DFT results

compound  symmetry  case  theory  result
nickel oxide  R3̄m  +3% biaxial strain in the (11-20) plane, other dimensions held  DFT-PBEsol  average distance from each atom to its closest neighbor 2.091 Å; shortest bond length from Ni to its first coordination sphere 2.091 Å; longest Ni–neighbour distance in the first coordination sphere 2.122 Å
wurtzite ZnS  P63mc  +2.4% shear strain between [11-20] and [1-100]  DFT-PBE  average distance from each atom to its closest neighbor 2.353 Å; shortest bond length from S to its first coordination sphere 2.353 Å; longest S–neighbour distance in the first coordination sphere 2.363 Å